Computed values

Formula, Space group, System, Theory, Remark, Result
clean Ir(111), -, "I atom (bonded to Ti, and to 2 Ir of the surface; one of 2 alike) of intact adsorbed TiI4, coverage 0.98 per nm²", PBEsol ΔSCF on r2SCAN+rVV10 geometries, "its lab check passed, but had no case like this; partly dissociated, with a bond stretched by over 18%; at best metastable, as a reacted form is lower", "core-level I 3d5/2 binding energy (from the Fermi level, calibrated to one measured line) 619.74 eV"
clean β-Si3N4(10-10) surface, -, "surface Si atom (bonded to 3 N, and to N of the adsorbate; 0.4 Å above the adsorbate-free surface's top heavy atom; Si-N 1.67 to 1.77 Å, Si-adsorbate N 1.81 Å) beside reacted Hf(NMe2)4 (split into C6H17HfN3 (on N and Si), H (on N) and C2H6N (on Si)), coverage 0.76 per nm²", PBEsol ΔSCF on r2SCAN+rVV10 geometries, "its lab check passed, but had no case like this; other products may be lower", "core-level Si 2p3/2 binding energy (from the vacuum level of the adsorbate-free surface, calibrated to one measured line) 108.22 eV; core-level Si 2p3/2 binding-energy shift (relative to the substrate's own line) 0.94 eV"
"SiO2(101) (α-cristobalite, 4.9 single silanols/nm²)", -, "band of the torsion of OH bonded to Si (one mode per cell) at the reacting site before the step O-HfBr3* + H → O-HfBr2* + HBr (earlier: HfBr4 binds at O-H and loses Br as HBr), 1.6 nm² cell", r2SCAN+rVV10, not checked against measurements, "infrared intensity (per cell, field normal to the surface) 0.8 km/mol"
"O-covered ZrN(100) at a coverage of 9.5 O atoms/nm², starting from the clean surface", -, "removal of one surface atom as Zr(g), 0.84 nm² cell", rev-vdW-DF2//r2SCAN+rVV10, "not checked against measurements; a rebuilt layer, which a real surface needn't reach; an upper bound; the slab may be too thin", "removal energy (at the easiest site found, with any ligands taken from the surface) 11.89 eV"
sphalerite-type CdTe, -, "Re-on-Cd substitution, charge +1, atom: Cd with 4 Te at 2.82 to 2.93 Å, 4.6 Å from the defect", HSE06 ΔSCF on r2SCAN geometries, "such values missed their lab check, which had only other elements", core-level Cd 3d binding-energy shift (relative to the perfect crystal) 0.24 eV
β-Ga2O3 (C2/m) with 8.33% Ta occupancy of the Ga sublattice (N_Ta = 3.2×10²¹ cm⁻³), -, "periodic array of neutral dopants, site beside 6 O, at the undoped r2SCAN lattice, site symmetry m, no spin-orbit coupling", LAK on r2SCAN geometries, "not checked against measurements; one dopant per cell can't show mixed charge states; dopant states pin the Fermi level, so the carrier count is an estimate", number of free electrons per dopant 0.62
wurtzite AlN, P6_3mc, "Sc-Ti pair (Sc_{Al}–Ti_{Al}), charge -1, spin 1, about Cs symmetry, nucleus: Al with 4 N at 1.86 to 1.90 Å, 2.92 Å from the atom with the most spin, mean of 2 alike", DD-PBE0 on HSE06 geometries, the isotropic part lacks core polarization, isotropic ²⁷Al hyperfine coupling a 5.66 MHz; axial ²⁷Al hyperfine coupling b (A∥ = a + 2b) 0.39 MHz
hydroxylated α-Al2O3(0001) (15.3 bridging OH/nm²), -, "band of the O-H stretch of weakly hydrogen-bonded OH bonded to two Al (2 modes per cell) at the reacting site after the step O-H* + HfCl4 → O-HfCl3* + HCl, 1.4 nm² cell", rev-vdW-DF2, not checked against measurements; the product may have lower forms, "infrared intensity (per cell, field normal to the surface) 180 km/mol"
SiH2OH* → SiHOH* + H* on Ru(10-11), -, -, r2SCAN+rVV10//rev-vdW-DF2, the same calculation in rev-vdW-DF2 missed its lab check, activation barrier from the adsorbed reactant 0.01 eV
a-InZnO (In:Zn = 1:3), -, "O atom (bonded to 1 In and 3 Zn; 3.40 Å from the defect) at an O vacancy with one H 3.2 Å away (charge -1; as H on metal; the missing O was bonded to 4 Zn; the metals nearest to the vacant site are Zn at 1.5 Å, Zn at 1.6 Å, Zn at 2.0 Å, Zn at 2.7 Å and Zn at 3.2 Å)", LAK on r2SCAN geometries, "such values missed their lab check; a learned potential made the glass; it may ionize in a larger cell; metals trap two of the electrons, and in HSE06 such forms are almost never as stable as charge +1", quadrupole coupling C_Q of ¹⁷O 3.60 MHz
"H-saturated Si(100)-2×1 (two H per dimer, one on each Si)", -, "band of the antisymmetric Mo-Cl stretch of Cl bonded to Mo (mixed with the motion of the slab's own bonds; 2 modes per cell) at the reacting site after the step Si-H* + MoOCl4 → Si-MoOCl3* + HCl, 1.2 nm² cell", rev-vdW-DF2, the product may have lower forms, mean length of the stretching bonds 2.315 Å
the gas-phase dissociative ionization e⁻ + Ni(Me-amd)2 → Ni(Me-amd) + Me-amd⁺ (rearranged) + 2 e⁻, -, "Me-amd: N,N'-dimethylacetamidinato", B2GP-PLYP-D3(BJ)//ωB97X-D3(BJ), not checked against measurements, thermochemical threshold energy at 0 K 11.49 eV
3C-GaP, -, Li-on-Ga substitution, HSE06, may be too deep, transition level above valence band (-1/-2) 0.53 eV; transition level below conduction band (-1/-2) 1.73 eV
Mo, Im-3m, "ordered alloy with Re on 1 of 16 Mo sites, neutral Mo15Re cell of symmetry Pm-3m, in tension along [100], other stresses relaxed", r2SCAN, -, strain energy (at 1% tensile strain) 2.0 meV/atom; strain energy (at 2.5% tensile strain) 12.1 meV/atom; strain energy (at 5% tensile strain) 46.0 meV/atom; strain energy (at 7.5% tensile strain) 96.4 meV/atom; strain energy (at 10% tensile strain) 158.2 meV/atom; strain energy (at 12.5% tensile strain) 226.9 meV/atom
gas-phase ligand exchange Pt(CH3)2(cod) + BCl3 → Pt(CH3)(cod)Cl + BCl2CH3, -, "cod: 1,5-cyclooctadiene", r2SCAN-D4//ωB97X-D3(BJ), not checked against measurements, reaction enthalpy at 298 K -62.1 kJ/mol
Ru-Al compound RuAl, Pm-3m, "Cr diffusion via vacancies, on Al's site, paired with a vacancy of Al", optB86b-vdW on r2SCAN geometries, in the lowest pair an atom of Ru has filled the Al vacancy and left its own site empty, magnetic moment of Cr (in the lowest state) 0.58 μB